DFT results

trigonal AlZnN in P3, no. 143 | r2SCAN meta-GGA | magnetic moment per atom: 0.00 μB/atom
tetragonal PdNiF4 in P4/mmm, no. 123 | r2SCAN+U | largest atomic magnetic moment: 1.74 μB | net magnetization: 0.00 T | ferromagnetic stabilization energy relative to the lowest competing magnetic order: -124 meV per magnetic atom
orthorhombic calcium arsenide in Fddd, no. 70, spin-unpolarized | r2SCAN+rVV10 | ΔE_f: -1.21 eV per atom
orthorhombic PtTaAs(201) surface in Pnma, no. 62 | DFT (PBEsol) | E_vac − E_F: 4.85 eV
Sr2B in P2/m | r2SCAN meta-GGA | ΔE_f: -0.16 eV per atom
rhombohedral AlAg2IO6 in R3, no. 146 | r2SCAN+rVV10 | volumetric mass density: 6.22 g/cm3 | signed distance to the hull of all other phases (positive above): 17 meV atom⁻¹ | atomisation energy per atom: 3.93 eV per atom
trigonal IrTiBaO6 in P312, no. 149 | r2SCAN meta-GGA | volumetric mass density: 5.85 g/cm3 | signed distance to the hull of all other phases (positive above): 35 meV atom⁻¹ | atomisation energy per atom: 5.63 eV per atom
cubic TcNbTi2 in Fm-3m, no. 225 | r2SCAN meta-GGA | V/N: 16.0 Å³/atom
Ti16OsCu5Te2 in P1 | HSE06+D3 | calculated energy band gap: 0.00 eV
MoCoPd3P5 in P4/nmm | r2SCAN+rVV10 | V/N: 14.5 Å³/atom
orthorhombic Sc3BiTe6 in Pmc21, no. 26 | r2SCAN+rVV10 | ΔE_f: -1.14 eV per atom
monoclinic ordered In0.5Ga1.5O3 in C2/c, no. 15 | r2SCAN meta-GGA | volumetric mass density: 6.12 g/cm3 | signed distance to the hull of all other phases (positive above): 28 meV atom⁻¹ | atomisation energy per atom: 4.80 eV per atom
cubic Pt3Th(111) surface in Pm-3m, no. 221 | r2SCAN meta-GGA | E_vac − E_F: 4.12 eV
trigonal PdFeTeO6 in P312, no. 149 | r2SCAN+U | largest atomic magnetic moment: 3.55 μB | net magnetization: 0.00 T | ferromagnetic stabilization energy relative to the lowest competing magnetic order: -2 meV per magnetic atom
orthorhombic AlNaTe2(110) surface in I222, no. 23 | r2SCAN meta-GGA | surface energy σ: 0.10 J/m²
C15 Laves phase Ir2Ce | r2SCAN meta-GGA | V/N: 18.2 Å³/atom
tetragonal Ni2Co3Fe5(001) surface in P4/mmm, no. 123 | r2SCAN meta-GGA | surface energy σ: 2.39 J/m²
rhombohedral TcNiO3 in R3c, no. 161 | r2SCAN+U | volumetric mass density: 6.51 g/cm3 | signed distance to the hull of all other phases (positive above): 33 meV atom⁻¹
triclinic TcVBiO6(100) surface in P1, no. 1 | r2SCAN meta-GGA (remark: may be polar) | surface energy σ: 0.66 J/m²
hexagonal TiNi3O5 in P63/mmc, no. 194 | r2SCAN+U (remark: the magnetic order is undecided) | magnetic moment per atom: 0.00 μB/atom
orthorhombic VRhS4 in Pnma, no. 62 | HSE06+D3 | calculated energy band gap: 0.73 eV
trigonal Na2SiH6 in P-3m1, no. 164 | r2SCAN meta-GGA | volumetric mass density: 1.57 g/cm3 | signed distance to the hull of all other phases (positive above): -4 meV atom⁻¹ | atomisation energy per atom: 2.45 eV per atom
ScSbSe2 in P21/m | r2SCAN+rVV10 | volumetric mass density: 4.88 g/cm3 | signed distance to the hull of all other phases (positive above): 45 meV atom⁻¹ | atomisation energy per atom: 4.35 eV per atom
monoclinic nitinol in Cc, no. 9 | r2SCAN meta-GGA | calculated energy band gap: 0.00 eV [observed: TiNi (phase not stated): band gap 0 eV (metallic, no gap)]
orthorhombic TiInYO5 in Pnma, no. 62 | r2SCAN meta-GGA | calculated smallest valence-to-conduction band separation at the same k-point: 3.81 eV
Sm5Ni3C in Cmcm | r2SCAN meta-GGA | ΔE_f: -0.26 eV per atom
rhombohedral PdNbS3 in R-3, no. 148 | r2SCAN+rVV10 | ΔE_f: -0.86 eV per atom
tetragonal Mo8SrO12 in P4/mnc, no. 128 | r2SCAN meta-GGA | V/N: 12.5 Å³/atom
orthorhombic AlCo4Ce in Cmmm, no. 65 | r2SCAN meta-GGA | volumetric mass density: 7.58 g/cm3 | signed distance to the hull of all other phases (positive above): 76 meV atom⁻¹ | atomisation energy per atom: 4.58 eV per atom | electronic density of states at the Fermi level N(E_F): 1.06 per eV per atom
orthorhombic InPd4Ni2(100) surface in Cmmm, no. 65 | DFT (PBEsol) | E_vac − E_F: 4.87 eV
TcCCl7 in C2/m | r2SCAN+rVV10 | largest atomic magnetic moment: 1.86 μB | net magnetization: 0.00 T | ferromagnetic stabilization energy relative to the lowest competing magnetic order: -6 meV per magnetic atom
pyrite platinum diphosphide | r2SCAN+rVV10 | calculated energy band gap: 1.37 eV